With PBEsol, we obtain for Ni2Ag3 [P-3m1, trigonal] a net magnetic moment μ of 0.06 μB per atom.

Calculations on Cu2Mn3SbO8 [R-3m, rhombohedral] with PBE+U yield a net magnetic moment μ of 0.86 μB per atom.